First-principles data

M-phase (P21/c) Hf₀.₅Zr₀.₅O₂ (1̄11) film with 5 layers of metal ions and vacuum on both sides, Hf and Zr on alternating planes, each surface covered with 4 H₂O per 44 Å² cell by r2SCAN+rVV10 (remark: not checked against measurements; some molecules are loosely bound and turn easily; sensitive to the arrangement of H) → effective coordination number (ECN) in cation layer 1, counting from the face with higher E_vac 6.7, effective coordination number (ECN) in cation layer 2, counting from the face with higher E_vac 6.8, effective coordination number (ECN) in cation layer 3, counting from the face with higher E_vac 6.7, effective coordination number (ECN) in cation layer 4, counting from the face with higher E_vac 6.8, effective coordination number (ECN) in cation layer 5, counting from the face with higher E_vac 6.7
M-phase (P21/c) HfO₂ (100) film with 6 layers of metal ions and vacuum on both sides, 2 HCl adsorbed on each surface per 27 Å² cell by r2SCAN+rVV10 (remark: not checked against measurements) → effective coordination number in cation layer 1 from the surface, averaged over both faces 6.7, effective coordination number in cation layer 2 from the surface, averaged over both faces 6.8, effective coordination number in cation layer 3 from the surface, averaged over both faces 6.8
slab model of the tetragonal ZrO₂ (001) surface (P42/nmc, free-standing, 4 cation layers), top and bottom surfaces each with 2 H₂O added per 26 Å², Miller indices of the 3.6 × 3.6 × 5.2 Å cell by r2SCAN+rVV10 (remark: not checked against measurements; the film left that phase as it relaxed, and what it became depends on the search) → effective coordination number in cation layer 1 from the surface, averaged over both faces 7.8, effective coordination number in cation layer 2 from the surface, averaged over both faces 6.7